Formula; Symmetry; Case; Functional; Remark; Result
near-interfacial V_O in a stack of nitrided SiO2 on the polar basal planes of 4H-SiC; -; 0.4 Å into the amorphous SiO2 from interface 1, the Si face, (0001), of 4H-SiC against nitrided SiO2, total charge 0, reaction: Si-Si + H2 → Si-H + H-Si; hybrid DFT (HSE06); "one path at one site in one model; may include a change elsewhere in the stack; not checked against measurements"; "E_IS − E(site⁰) − E(H2, gas) 0.07 eV; transition-state energy, E_TS, with the bare neutral site and H2 in the gas phase as the energy zero 1.97 eV; FS energy referenced to the separated reactants, neutral site and gas-phase H2 -0.23 eV"
CsCl-type RuAl bicrystal with Mn-for-Al substitution at its Σ5 (310)[001] symmetric tilt boundary; -; 1.18 solute atoms/nm²; DFT (LDA); -; Mn dopant magnetic moment 3.00 μ_B
aqueous cleavage of the Si-O bond of SiF2-O in the ring SiF2O(SiH2O)4 (a cluster model of SiO2) by water; -; microsolvated by 3 additional waters, in pure water, associative channel; ωB97M-V/C-PCM//B3LYP-D4; this method missed its lab check; "free energy of the pre-reaction complex with respect to the isolated reactants at 25 °C 19.7 kJ/mol; activation free energy from the separated reactants to the first transition state (Si–O bond formation) at 25 °C 42.4 kJ/mol; ΔG of the first intermediate (adduct) vs. separated reactants at 25 °C 24.7 kJ/mol; second-intermediate free energy referenced to the free reactants (adduct, 25 °C) 51.2 kJ/mol; Gibbs energy of the third reaction intermediate (adduct) minus the summed Gibbs energies of the individual reactants at 25 °C 45.4 kJ/mol; G(product complex) − G(separated reactants) at 25 °C 29.2 kJ/mol"
SiO2/Si(110) interface; -; "Si atom (bonded to 3 Si at 2.35 to 2.40 Å; 2.2 Å from the defect's centre; 4.6 Å into the Si from the interface) at a Si vacancy (charge -1; spin moment 1 μB; 4.8 Å into the Si from the interface) in a stack"; r2SCAN ΔSCF on HSE06 geometries; "atoms' shifts narrowly missed their lab check; one small model of the interface; the mean of any spin-split line; includes a move of the unpaired electrons, which photoemission may not show; the frozen core made Si's shifts 12% too large in test molecules"; ΔE_B(Si 2p) referenced to the mean E_B inside the Si without the defect -0.92 eV
m-zirconium dioxide; -; N at the O position next to an O vacancy defect, charge 0, spin 1/2, on the O site with 4 Zr at a mean 2.21 Å and the O site with 3 Zr at a mean 2.09 Å, about C1 symmetry, nucleus: Zr with 6 O at 2.04 to 2.27 Å, with the most spin; r2SCAN on HSE06 geometries; "hardly checked against measurements for such a metal; much of the isotropic part may be the PAW potential's error; the isotropic part is numerically unsure by about 3 MHz; the orbital term is left out, and may be large; the isotropic part lacks core polarization; in a test radical the isotropic part was over 25% off the all-electron value"; isotropic ⁹¹Zr HFCC -82.1 MHz
a shorted capacitor of polar (Pca21) Hf0.5Zr0.5O2 (001) between NiO2-ended LaNiO3(001) electrodes; -; 8 cation planes thick, ordered alloy, cubic perovskite LaNiO3 strained to fit the film, abrupt single-domain model, polarization counted from cubic fluorite; RPBE on r2SCAN+rVV10 geometries; "the same calculation in r2SCAN+rVV10 missed its lab check; the electrode is strained by up to 6.2%; an electrode reconstructed; a band edge is near the Fermi level in r2SCAN+rVV10, so carriers may spill into the film; includes any change in the interface's bonding"; change in electron barrier height on polarisation reversal (pointing away from the electrode minus towards it) 0.27 eV
V_O in an Mo(110)/m-HfO2(010)/Mo(110) stack; -; N = 9.4×10¹³ cm⁻², m-HfO2 site coordinated to 3 Hf, 4.5 Å from the electrode's outermost plane at interface 2; LAK; "one site in one model; not checked against measurements"; "defect formation energy at the electrode Fermi level, referenced to O2 molecules 6.25 eV; oxygen scavenging energy of this site, with the O ending as an interstitial in the electrode interior (negative = favorable) 5.64 eV; O transfer energy from this site to the nearer interface (negative = favourable) 1.32 eV"
amorphous In-Ga-Zn-O (In:Ga:Zn = 2:1:1); -; "O atom (bonded to 2 In and 1 Ga; 3.53 Å from the defect) at an O vacancy holding one H (charge -1; as H on metal; the missing O was bonded to 4 In; nearest metals In at 1.9 Å, In at 2.4 Å, In at 2.7 Å, In at 2.9 Å and In at 3.5 Å)"; DFT (r2SCAN); "such values missed their lab check; a learned potential made the glass; it may ionize in a larger cell; metals trap two of the electrons, and in HSE06 such forms are almost never as stable as charge +1"; "¹⁷O quadrupole coupling constant (C_Q) 4.94 MHz; asymmetry parameter of the nuclear quadrupole interaction 0.30"
atomic Br adsorbed on Si/Ti-terminated C54-TiSi2(131) (axes a < b < c); -; -; r2SCAN+rVV10//rev-vdW-DF2; the same calculation in rev-vdW-DF2 missed its lab check; "surface binding energy of the adsorbate, E_b (negative if bound) -3.86 eV; formation energy w.r.t. HBr(g) + H2(g) -2.17 eV"
gas-phase dissociation MnMe(CO)⁺ → MnMe⁺ + CO; -; -; ωB97M-V//ωB97X-D3(BJ); not checked against measurements; dissociation energy (T = 0 K) 0.85 eV
Si0.5Ge0.5(100)(2×1) with two Cl per dimer (one on each atom); -; "etch step (*Ge)SiCl3 → *GeCl + SiCl2(g) (SiCl2 leaving; once the site has reacted with 2 Cl2), at the Si that starts bonded to Cl at 2.07, Cl at 2.07, Cl at 2.08, Cl at 2.69 and Ge at 2.55 Å, whose 2.07 Å bond breaks, whose 2.55 Å bond breaks, 1.22 nm² cell"; rev-vdW-DF2//r2SCAN+rVV10; "r2SCAN+rVV10 missed its lab check on barriers; includes the strain of a crowded layer; one random arrangement of the alloy"; activation barrier 0.96 eV
gallium substituting for a single silicon atom 3.1 Å beneath the nickel-terminated (100) surface of delta-Ni2Si; -; lattice parameters b < a < c; BEEF-vdW on rescaled rev-vdW-DF2 geometries; "the same calculation in rev-vdW-DF2 missed its lab check on pure metals; the clean slab may be magnetic"; formation energy of substitutional Ga at the Si site relative to GaH3(g) − 3/2 H2(g) and Si(s) -0.72 eV
SiH4 adsorbed on α-cristobalite SiO2(101) with 4.9 Si-H per nm²; -; coverage 0.61 per nm², intact; r2SCAN+rVV10; not checked against measurements; adsorption energy, negative when adsorption is favourable -0.18 eV
Mo(110) with 0.9 F per nm² on its terrace; -; etch step *MoO2 + *F → MoO2F(g) (the Mo is an adatom, and takes F from the terrace), 1.12 nm² cell; r2SCAN+rVV10; -; zero-point correction to the activation barrier -0.01 eV
4H-silicon carbide; -; Zn at the Si position, ground-state configuration in each charge state; DFT (r2SCAN); not checked against measurements; "minimum eigenvalue of the elastic dipole tensor P(q = -2), electron chemical potential at the VBM (positive for a defect that expands the host) 5.0 eV; middle of the three eigenvalues of the elastic dipole P, charge state q = -2, Fermi level pinned at the VBM, P > 0 for expansion 5.0 eV; maximum principal elastic dipole, charge -2, E_F − E_VBM = 0 (positive for expansion) 13.3 eV"
TaN(100) (cubic, clean, distorted); -; "surface Ta atom (bonded to 5 N and H, and to C of the adsorbate; 0.7 Å below the adsorbate-free surface's top heavy atom) beside intact adsorbed SiMe3(NHSiMe3), coverage 0.65 × 10¹⁴ cm⁻²"; r2SCAN+rVV10; "the thin slab distorts; the surface is metastable, as it has a lower form; at best metastable, as a reacted form is lower"; "shortest Ta–N bond 2.16 Å; distance from Ta to its farthest bonded N neighbor 2.31 Å; bonded Ta–H distance 2.30 Å; substrate–adsorbate bond distance d(Ta–C) 2.68 Å"
Si(NH2)3-NH2 cluster model of silicon nitride at the third transition state of H3PO4-mediated Si–N bond hydrolysis in water; -; "3 further explicit waters, etchant at 1 mol/L, associative path; at this point: 2 H transfers"; B3LYP-D4/C-PCM; -; "Si-N bond distance (bond to the leaving group) 1.985 Å; magnitude of the unstable-mode frequency 713 cm-1"
Ge; Fd-3m; As on Ge's site at the intrinsic stacking fault on (111), charge 0, with its carrier, as in a heavily doped crystal; r2SCAN (VASP); -; relaxation volume Ω_rel in the bulk-like region distant from the fault 8.3 Å³
amorphous In-Ga-Zn-O (In:Ga:Zn = 1:1:2); -; "In atom (neighbours O at 2.11, 2.12, 2.17, 2.24 and 2.31 Å; nearest metal In at 3.27 Å; 2.46 Å from the defect) at an O vacancy (charge +1; the missing O was bonded to 2 In and 2 Zn; nearest metals Zn at 1.9 Å, In at 2.0 Å, In at 2.5 Å, Zn at 3.0 Å and Ga at 3.4 Å)"; LAK on r2SCAN geometries; "not checked against measurements; a learned potential made the glass; the isotropic part lacks core polarization; this form is never the stable one in HSE06"; "a_iso(¹¹⁵In) 84.0 MHz; smallest-magnitude principal value of the ¹¹⁵In hyperfine tensor 76.0 MHz; intermediate-magnitude principal value of the ¹¹⁵In hyperfine tensor 77.0 MHz; strongest principal hyperfine coupling to the indium-115 nucleus 99.0 MHz"
thermal ALD of Ir on Ir(111) using sequential pulses of CpIr(CO)2, O3 and H2; -; doses: 10 Pa for 2 s then 100 Pa for 10 s then 100 Pa for 10 s, with 5 s purges; a mean-field microkinetic model on rev-vdW-DF2 (worse than guessing on published processes); "this model missed its lab check; the precursor already loosens a ligand as it lands; the model has no sink for the precursor's carbon, so any that stays limits growth; self-limited growth"; "net areal density of Ir atoms added per cycle at 200 °C 1.3 atoms/nm²; net areal density of Ir atoms added per cycle at 300 °C 4.7 atoms/nm²; net areal density of Ir atoms added per cycle at 400 °C 2.3 atoms/nm²"
amorphous In-Ga oxide (In:Ga = 1:1); -; "Ga atom (bonded to 4 O; 2.71 Å from the defect) at an O vacancy (charge +2; the missing O was bonded to 2 In and 1 Ga; nearest metals Ga at 2.5 Å, In at 2.5 Å, In at 2.6 Å, Ga at 2.7 Å and In at 3.4 Å)"; DFT (r2SCAN); "such values missed their lab check; a learned potential made the glass; the sign means little, as η is near 1"; "⁷¹Ga quadrupole coupling constant (C_Q) 14.1 MHz; asymmetry parameter of the nuclear quadrupole interaction 0.99"
wurtzite AlN with In on 12.5% of the cation sites and Y on 12.5% of the cation sites; -; stress-free, one quasi-random Al36In6Y6N48 cell; DFT (PBEsol); the same calculation in r2SCAN+rVV10 missed its lab check; "in-plane optical dielectric constant (perpendicular to c) 5.33; ε∞ (E ∥ c) 5.55"
reaction SiCl2OC(CH3)(CHC(CH3)(O))* → acac* + SiCl2* on Ni/Si-terminated NiSi(010) (axes b < a < c); -; acac: acetylacetonate; harmonic transition-state theory on rev-vdW-DF2; "this method missed its lab check on barriers; the barrier may be too low, as DFT didn't follow the whole path"; "log10 k_fwd (s⁻¹) at 200 °C 9.7; log10 k_fwd (s⁻¹) at 300 °C 10.2; log10 k_fwd (s⁻¹) at 400 °C 10.5; log10(k_rev/s⁻¹) at 300 °C, per site at unit coverages 4.3"
Pca2_1 Hf0.5Zr0.5O2 (110) slab in vacuum (8 cation layers); -; spontaneous polarization along c, Hf/Zr/Hf/Zr plane sequence, top and bottom surfaces each with 3 HCl added per 37 Å²; r2SCAN+rVV10; "not checked against measurements; sensitive to the arrangement of H"; "vacuum-level difference ΔE_vac between the two sides (absolute value) 0.01 eV; Δ(E_vac − E_VBM) relative to the bare film (bulk VBM, mean of the two faces) 2.52 eV"